First-principles data

Compound & Symmetry & Theory & ΔE$_f$ [eV/atom] \\
\hline
Ir$_4$Mg$_3$Zr & Im-3m, no. 229 & DFT (r2SCAN) & -0.59 \\
Bi$_4$Cd$_2$PbSn & I-4, no. 82 & MS-B86bl & 0.09 \\